First-principles data

When the added Ni atom (originally bonded to 4 Cl) carrying 1 H (the surface has 1 Cl fewer) on NiCl<sub>2</sub>(10-14) slab with one more NiCl<sub>2</sub> unit (in-plane supercell area: 1.44 nm2) is calculated with r2SCAN+rVV10 (remark: another spin state is close in energy), the Bader charge of the Ni atom is 0.83 e, the outward displacement of the Ni atom is 0.05 Å, the length of the Ni atom's shortest bond to the surface is 2.37 Å and the number of the Ni atom's remaining bonds to the surface is 2.